Calculated properties

Within DFT (r2SCAN), Na2Ag2NpS4 [C2/m] is found to have an effective mass of holes in the b direction of 0.64 m0, a hole eff. mass (12° from a) of 2.3 m0 and a mh at 12° to the (001) plane normal of 6.5 m0.
Rh4Ir [I4/m] was studied in DFT (r2SCAN), where its mean Rh Bader volume equals 13.4 Å³ and its mean Ir Bader volume equals 15.2 Å³.
Within DFT (r2SCAN), Fe6Al2B [Fm-3m] is found to have a 400–700 nm absorption cross section per volume of a sphere in water in the small-particle limit of 17 μm²/μm³ and a 700–1350 nm absorption cross section per volume of a sphere in water in the small-particle limit of 6.1 μm²/μm³.
Within r2SCAN+rVV10 shifted to the HSE06 gap, AgSnH2F8 [P-1] is found to have a refractive index n at 53° from [100] (λ = 589 nm) of 1.45, a refractive index n at 38° from [100] (λ = 589 nm) of 1.57 and a principal index of refraction at λ = 589 nm with vibration direction 32° from c of 1.67.
Within DFT (r2SCAN), MgPd14Al [P4/mmm] is found to have a formation energy per atom of -0.29 eV per atom.
Ni2CuSi [Fm-3m] was studied in DFT (r2SCAN), where its average volume per atom equals 10.7 Å³ per atom.
Ba2SrNpS6 [P21/c] was studied in r2SCAN+rVV10, where its mean Bader effective charge QB of Ba equals 1.52 e, its mean Bader effective charge QB of Sr equals 1.51 e, its mean Bader effective charge QB of Np equals 2.04 e and its mean Bader effective charge QB of S equals -1.10 e.
Within DFT (r2SCAN), Mn2TaGa [P4/mmm] is found to have a Mn 3d PDOS per atom integrated over occupied states of 5.7, a centroid of the occupied Mn 3d PDOS (EF = 0) of -2.84 eV, a Ta 5d PDOS per atom integrated over occupied states of 4.1, a centroid of the occupied Ta 5d PDOS (EF = 0) of -2.69 eV, a Ga 4s PDOS per atom integrated over occupied states of 1.2 and a centroid of the occupied Ga 4s PDOS (EF = 0) of -7.45 eV.
Within DFT (r2SCAN), Ni3Pt [Imm2] is found to have a width of the hyperbolic frequency range of 0.00 eV and a ⟨ε2^inter⟩ (800–2500 nm) of 51.
KCrS2 [R-3m] was studied in DFT (r2SCAN), where its mean Bader effective charge QB of K equals 0.79 e, its mean Bader effective charge QB of Cr equals 1.43 e and its mean Bader effective charge QB of S equals -1.11 e.
CaLaCu2 [Amm2] was studied in DFT (r2SCAN), where its imaginary part of the interband dielectric function at 0.5 eV equals 89, its imaginary part of the interband dielectric function at 0.75 eV equals 63, its imaginary part of the interband dielectric function at 1 eV equals 38, its imaginary part of the interband dielectric function at 1.25 eV equals 22, its imaginary part of the interband dielectric function at 1.5 eV equals 15 and its imaginary part of the interband dielectric function at 2 eV equals 9.0.
Within r2SCAN shifted to the HSE06 gap, NaCa2TcH6 [Fm-3m] is found to have a RI (long-wavelength limit) of 2.20, an ion-clamped dielectric constant of 4.86, an index of refraction n for 589 nm light of 2.31, an Abbe number of 15, a direct absorption edge (α = 1 μm⁻¹) of 3.47 eV and a calculated absorption onset relative to the band gap of 0.42 eV.